Simulation summary

At the r2SCAN level, the Sb-for-Si substitution at the coincidence interface of TiN(001) on tetragonal MoSi₂(110) (energetically preferred site, 1.06 nm² of interface per solute atom, 6:12 surface cells matched at 1.7°, mismatch strain of 2.7% and -3.8% taken up by TiN) (remark: an idealized interface, with no sites tried inside the TiN) shows a shortest Sb–Mo interatomic distance involving the solute of 2.68 Å, a shortest Sb–Si interatomic distance involving the solute of 2.70 Å, a shortest Sb–Ti interatomic distance involving the solute of 2.72 Å, a shortest Sb–N interatomic distance involving the solute of 2.82 Å, a Bader charge of solute Sb of -0.19 e and a Voronoi cell volume of the Sb solute of 15.7 Å3.